Computed values

fluorite-type lanthanum dihydride, +2% biaxial strain parallel to (001) / SevenNet-0 (machine-learned potential) / energy relative to the unstrained cell: 2.422 meV/atom / mean in-plane stress, positive in tension: 1.320 GPa
magnesium germanium nitride (MgGeN₂) (space group P3m1, #156), -1.5% biaxial strain parallel to (0001) / PET-OMAD-S (machine-learned potential) / energy relative to the unstrained cell: 5.703 meV/atom / mean in-plane stress, positive in tension: -5.097 GPa
wurtzite Si₀.₅Ge₀.₅ (space group P6₃mc, #186), +3.6% biaxial strain parallel to (0001) / DFT (PBE) / energy relative to the unstrained cell: 30.67 meV/atom / mean in-plane stress, positive in tension: 5.620 GPa
CuAu-ordered Ga₀.₅Al₀.₅N, -1% biaxial strain parallel to (001) / r2SCAN+rVV10 / energy relative to the unstrained cell: 2.013 meV/atom / mean in-plane stress, positive in tension: -2.943 GPa